Simulation summary

crystal, space group, case, theory, E(ε) − E(0) [meV atom⁻¹], mean biaxial stress (tension positive) [GPa]
monoclinic In2Ti2O7, "C2/m, No. 12", -2% biaxial strain in the (001) plane, MACE-MPA-0 (machine-learned potential), 7.215, -4.140
half-Heusler ZrNiGe, F-43m, +1.5% biaxial strain in the (001) plane, PET-OMat-S (machine-learned potential), 6.211, 3.901
trigonal RbK5P2, "P3m1, No. 156", -1.5% biaxial strain in the (0001) plane, Hartree-Fock, 2.054, -0.568
MgMoN2, P63/mmc, +1% biaxial strain in the (0001) plane, LDA, 4.077, 7.097